Simulation summary

LDA (VWN) gives ordered Na₀.₅Li₀.₅VS₂ (space group No. 164) a hole mass (harmonic mean over directions) of 1.037 m_e.

HSE06 hybrid DFT predicts that Mn₃HgSe₃Te (space group No. 156) (remark: not the ground state) has a hole mass (harmonic mean over directions) of 0.251 m_e and a largest spin moment on one atom of 4.640 μB.

MVS gives ordered YAgSe₀.₅S₁.₅ (space group No. 8) a hole mass (harmonic mean over directions) of 0.491 m_e.

TASK predicts that ZnBaSbH (space group No. 156) has a hole mass (harmonic mean over directions) of 0.232 m_e.

DFT-LDA gives BeCu2Br4 (space group I-42m) a hole mass (harmonic mean over directions) of 1.058 m_e.

r2SCAN meta-GGA gives calcium metaphosphate (space group No. 12) (remark: doubtful) a hole mass (harmonic mean over directions) of 2.296 m_e.

r2SCAN meta-GGA predicts that BiYK₂Se₃S (space group No. 6) has a hole mass (harmonic mean over directions) of 0.982 m_e, a highest zone-centre vibration of the computed cell of 232.6 cm⁻¹ and an energy of mixing from K2YBiS4 and K2YBiSe4 in the P2/m structure of 1.248 meV/atom.

MS0 predicts that ThTeF₂ (space group No. 59) (remark: doubtful) has a hole mass (harmonic mean over directions) of 0.510 m_e.